crystal	symmetry	system	functional	remark	result
GaAlAs<sub>2</sub>:Si (P-4m2, [Si] = 3.4×10²⁰ cm⁻³, 1.56% of As sites)	-	chemically ordered alloy, periodic neutral impurities, r2SCAN lattice of the undoped host, spin-orbit coupling neglected	LAK on r²SCAN geometries	not checked against measurements	calculated energy gap of the pure host crystal 1.812 eV
α-cristobalite SiO2(101) with 4.9 single silanols per nm²	-	reaction Ge-O-H* + SiH(NMe2)3 → Ge-O-SiH(NMe2)2* + HNMe2 (next cycle's ligand exchange; following O-H* + GeCl4 → O-GeCl3* + HCl and then O-GeCl3* + H2O → O-GeCl2(OH)* + HCl and then O-GeCl2(OH)* + H2O → O-GeCl(OH)2* + HCl and then O-GeCl(OH)2* + H2O → O-Ge(OH)3* + HCl; the grafted Ge is bonded to one O of the surface), 1.63 nm² cell	r²SCAN+rVV10	-	shift in the cell's dipole toward the vacuum after the step and purge of any gaseous product, referenced to the pre-step surface 0.31 e Å
clean m-HfO<sub>2</sub>(001)	-	C atom (in C2H5; bonded to 2 H and C, and to Hf of the surface) of reacted AlEt3 (split into C4H10Al (on Hf and O) and C2H5 (on Hf)), surface coverage 0.95 nm⁻²	PBEsol ΔSCF on r²SCAN+rVV10 geometries	not checked against measurements; the surface is metastable, as it has a lower form; other products may be lower	C 1s CLS (ref. C bonded to 2 H, C and Al in AlEt3 gas) -0.89 eV
HCOO adsorbed on Rh(111) precovered with 1.3 hfac per nm²	-	1.57 nm² cell, hfac: hexafluoroacetylacetonate	RPBE//rev-vdW-DF2	the same calculation in rev-vdW-DF2 missed its lab check on clean surfaces; the clean surface's cell may differ in width	change in adsorption energy relative to the clean surface (positive = weaker binding) 0.06 eV
(0001) surface of β-Si<sub>3</sub>N<sub>4</sub> covered with NH<sub>2</sub> (6.0 nm⁻²) and NH (6.0 nm⁻²)	-	reaction N-SiHCl2* + N → N-SiCl2* + NH (hydrogen abstraction by a radical; following N-H* + SiHCl3 → N-SiHCl2* + HCl; the grafted Si is bonded to one NH of the surface), periodic cell with a 1.50 nm² cross section	RPBE//r²SCAN+rVV10	not checked against measurements	activation energy E<sub>a</sub> measured from the adsorbed state 0.29 eV; transition state energy E<sub>TS</sub> referenced to the non-interacting reactants 0.32 eV; E<sub>a</sub>,rev (from adsorbed products) 0.29 eV; overall E<sub>a</sub> (max. rise from any state to a later state, incl. desorption) 0.32 eV
In-Ga-O in the amorphous phase (In:Ga at. ratio 2:1)	-	H on metal at an O vacancy holding one H (charge +1)	LAK on r²SCAN geometries	such values missed their lab check, which had only other elements; a learned potential made the glass; some sites aren't minima in HSE06; some sites include a lasting rearrangement of the glass	arithmetic mean of the ²H C_Q magnitudes at 24 sites 0.055 MHz; min. absolute ²H QCC (C_Q, 24 sites) 0.030 MHz; magnitude of the ²H NQCC C_Q, highest of 24 sites 0.083 MHz; 1σ dispersion in the magnitude of C_Q (e²qQ/h) for ²H over 24 sites 0.017 MHz; average of abs(C_Q) for hydrogen-2 over the 5 sites where it is bound to 2 In 0.052 MHz; magnitude of the ²H quadrupole coupling constant C_Q (e²qQ/h), mean of 4 sites bonded to 2 In and 1 Ga 0.049 MHz
4H-SiC	-	Ti interstitial defect, 4H polytype, charge +4, atom: Ti with 6 C at 1.97 to 2.44 Å and 6 Si at 2.33 to 2.48 Å, part of the defect	HSE06 ΔSCF on r²SCAN geometries	such values missed their lab check, which had only other elements	Ti 2p core-level binding energy shift relative to substitutional Ti on the Si site in charge state 0 2.07 eV
clean AlN(10-10)	-	reaction B(C2H5)3(g) → B(C2H5)2* + C2H5* (dissociative adsorption; B(C2H5)2 goes to the N atom and C2H5 to the Al atom) at two bonded surface atoms (bare Al and bare N), 1.23 nm² cell	HSE06-D3(BJ)//r²SCAN+rVV10	r2SCAN+rVV10 missed its lab check on barriers	activation energy E<sub>a</sub> measured from the adsorbed state 0.02 eV; transition state energy E<sub>TS</sub> referenced to the non-interacting reactants -2.36 eV; barrier ΔE‡ to the back reaction 0.38 eV
BiSbTe3	P2/m	interstitial Ag, an ordered alloy	DD-RSH-CAM + a hydrogenic model with r²SCAN's band mass	an unsure finite-size correction; a lower state may be missing; spin-orbit coupling matters here, and is left out; less sure for a partly filled d or f shell; this method missed its lab check	transition level ε(+1/0) measured from the VBM 0.47 eV; transition level ε(+1/0) measured down from the CBM 0.00 eV
(-111) HfF<sub>4</sub>	-	ligand transfer F* + Hhfac → hfac* + HF, which hands hfac to a top Hf atom (originally bonded to 6 F), lateral cell area of 1.78 nm²	ωB97M-V//r²SCAN+rVV10	not checked against measurements	energy of the most strongly bound state found relative to the separated reactants -1.60 eV; reaction energy from the most stable bound state found to the separated products 0.94 eV
α-Co	-	Re–vacancy pair moving on the Co sublattice, path: the lowest for long-range travel	PBEsol	-	activation energy for migration 1.06 eV
hydroxylated wz-ZnO(0001) (5.6 μ-OH nm⁻²)	-	C atom (bonded to O, and to O and Zn of the surface) of intact adsorbed CO, surface coverage 0.92 nm⁻²	HSE06 ΔSCF on r²SCAN+rVV10 geometries	not checked against measurements; the slab has an unscreened polarization field; a bond of the surface opens	C 1s core-level shift (CLS) from the line of C bound to O in gas-phase CO -6.38 eV
reaction NH<sub>3</sub>* → NH<sub>2</sub>* + H* on Ir(111) precovered with 1.9 hfac per nm²	-	1.61 nm² cell, hfac: hexafluoroacetylacetonate	RPBE//rev-vdW-DF2	the layer rearranges into a higher form than its reference, and a lower one may exist	reverse barrier height, E<sub>b</sub>,rev, from products at infinite separation on the surface 0.77 eV
homogeneous gas reaction in which WBr5 and SiH2Cl2 swap ligands to yield WBr4Cl and SiH2BrCl	-	-	CCSD(T)//ωB97X-D3(BJ)	not checked against measurements; strong spin-orbit coupling is left out	ΔH<sub>r</sub>(T = 298 K) 8.5 kJ mol⁻¹
amorphous In-Ga oxide (In:Ga = 1:2)	-	In atom (bonded to 6 O; 3.08 Å from the defect) at interstitial H (charge -1; as a hydroxyl; nearest metals Ga at 2.4 Å, Ga at 2.4 Å, Ga at 2.5 Å, In at 2.6 Å and Ga at 3.1 Å)	LAK on r²SCAN geometries	such values missed their lab check, which had only other elements; a learned potential made the glass; metals trap two of the electrons, and in HSE06 such forms are almost never as stable as charge +1; includes a lasting rearrangement of the glass; the sign means little, as η is near 1	¹¹⁵In quadrupolar coupling constant C_Q 232 MHz
bond cleavage in SiH<sub>2</sub>I<sub>2</sub>* yielding SiH<sub>2</sub>I* and I* on the Co/Si-terminated (100) facet of CoSi decorated with Si adatoms at 13.7 nm⁻²	-	simulation cell of 1.17 nm² in the surface plane	rev-vdW-DF2	this method missed its lab check on clean surfaces' barriers	barrier height from the adsorbed reactant to the transition state 0.28 eV; reverse barrier height, E<sub>b</sub>,rev, from products at infinite separation on the surface 1.48 eV; transition-state energy relative to the gas-phase reactant -0.34 eV
O interstitial near the amorphous HfO<sub>2</sub>/amorphous In<sub>2</sub>O<sub>3</sub> interface	-	inside the amorphous In<sub>2</sub>O<sub>3</sub> film, 2.3 Å off interface 2, +2 state bonded to 1 indium and 1 oxygen, -2 state bonded to 3 indium	HSE06	one site in one model; this method missed its lab check	17O isotropic hyperfine interaction at the main spin-bearing atom, charge state +2 -25.7 MHz
an O vacancy near the interface of orthorhombic HfO2(100) on amorphous SiO2	-	5.7 Å into the amorphous SiO2 from interface 1, at a site bonded to 2 Si, Fermi level at the VBM of orthorhombic HfO2, against O2 molecules	r2SCAN	one site in one model; includes a wider rearrangement of the stack; not checked against measurements	formation energy of the +2 charge state 2.24 eV; formation energy of the +1 charge state 4.41 eV
bare, unpassivated (10-10) GaN	-	surface Ga atom (bonded to 3 N, and to F of the adsorbate; 0.1 Å below the adsorbate-free surface's top heavy atom) beside intact adsorbed MoF6, surface coverage 1.01 nm⁻²	PBEsol ΔSCF on r²SCAN+rVV10 geometries	its lab check passed, but had no case like this	XPS chemical shift of Ga 2p3/2 from the substrate component 0.42 eV
a regular C-C bond with added NH near the interface of SiO2 on the polar faces of 4H-SiC (model 4)	-	1.1 Å into the 4H-SiC from interface 1, the Si face, (0001), of 4H-SiC against SiO2	HISS	one site in one model; a lower structure may be missing; the defect moves or rebonds away from this site; not checked against measurements	binding energy (positive if bound) relative to a free NH radical, charge 0 before and after 3.35 eV; binding energy (positive if bound) relative to a free NH radical (Fermi level at mid-gap of 4H-SiC) 3.35 eV; binding energy (positive if bound) relative to a free NH radical (Fermi level at the CBM of 4H-SiC) 3.35 eV
CH<sub>2</sub>OH on the (321) surface of molybdenum precovered with 3.6 N(CH<sub>3</sub>)<sub>2</sub> species per nm²	-	simulation cell of 1.11 nm² in the surface plane	optB88-vdW//rev-vdW-DF2	the same calculation in rev-vdW-DF2 missed its lab check on clean surfaces	energy of formation from CH<sub>4</sub>(g), H<sub>2</sub>O(g) and H<sub>2</sub>(g) 1.42 eV; change in adsorption energy relative to the clean surface (positive = weaker binding) 1.14 eV
monoclinic ZrO<sub>2</sub>	No. 14	Mg–vacancy defect pair (Mg<sub>Zr</sub>–V<sub>O</sub>), charge -1, spin 1/2, on the O site with 3 Zr at a mean 2.09 Å, about C1 symmetry, nucleus: Mg with 6 O at 2.04 to 2.36 Å, part of the defect, 4.22 Å from the atom with the most spin	PBEsol on HSE06 geometries	-	magnesium-25 quadrupole coupling constant eQV_zz/h 7.45 MHz; atomic spin population (Voronoi partitioning) 0.053 electrons
Sb at the (10-12)[1-210] symmetric tilt grain boundary in hcp Ru	-	substituting for Ru 2.9 Å from the boundary plane, one solute atom per 0.69 nm²	r2SCAN	this method missed its lab check	E<sub>seg</sub> relative to a substitutional site in bulk Ru (negative if bound) -0.25 eV
H-Ge(100) surface (2×1, 1 H on each dimer atom)	-	etch step (*Ge)2(*GeH)Ge(OCH3) + H2O(g) → (*Ge)2Ge(OCH3)(OH) + *GeH2 (H2O breaking the Ge-Ge dimer bond), periodic slab with a lateral area of 1.28 nm²	transition-state theory on rev-vdW-DF2//r²SCAN+rVV10	r2SCAN+rVV10 missed its lab check on barriers	log10 of the elementary-step rate per free surface site in s⁻¹ from the gas at p = 1 Torr and T = 25 °C -10.6; log10 of the elementary-step rate per free surface site in s⁻¹ from the gas at p = 1 Torr and T = 250 °C -4.8; log10 of the elementary-step rate per free surface site in s⁻¹ from the gas at p = 1 Torr and T = 600 °C -1.6; log10 k (k in s⁻¹, reaction from the adsorbed state, 25 °C) -6.9; log10 k (k in s⁻¹, reaction from the adsorbed state, 250 °C) 1.2; log10 k (k in s⁻¹, reaction from the adsorbed state, 600 °C) 5.6